DFT results

Crystal  Space group  Case  Theory  Remark  Ballistic conductance (Fermi level shifted by -0.2 eV) [G₀]  Ballistic conductance (Fermi level shifted by -0.1 eV) [G₀]  Ballistic conductance (Fermi level shifted by +0.1 eV) [G₀]  Ballistic conductance (Fermi level shifted by +0.2 eV) [G₀]
rhodium silicide (RhSi)  Pnma  freestanding 0.58-nm-diameter nanowire oriented along the [010] direction, 6 atoms/cell, cell formula Rh3Si3, 300 K, I ∥ wire axis  PBEsol on rescaled r²SCAN geometries  not checked against measurements  2.01  2.00  1.72  2.44
Ag  Fm-3m  free-standing 0.55 nm diameter [110] nanowire, 4 atoms per repeat, 300 K, current along the wire  PBEsol on rescaled r²SCAN geometries  not checked against measurements  2.97  3.00  3.00  3.04